Computed values

compound  space group  functional  remark  mixing enthalpy with respect to P4/mmm Pb$_{5}$MgSe$_{3}$S$_{3}$ and P4/mmm Pb$_{5}$MgTe$_{3}$Se$_{3}$ [meV atom⁻¹]
Mg2 Pb10 S3 Se6 Te3  I4/mmm  PET-OMat-S (machine-learned potential)  doubtful: the cell and its end members may not have kept one structure  7.664